Calculated properties

We ran PBEsol on KCu4S3 (P4/mmm) and found that its phonon-limited resistivity at 300 K is 66 μΩ cm. In the lab, it shows a resistivity of 250 μΩ cm (298 K).

We ran PBEsol on ordered Sr1.5Ca0.5Pt (P-4m2) and found that its phonon-limited resistivity at 300 K is 19 μΩ cm.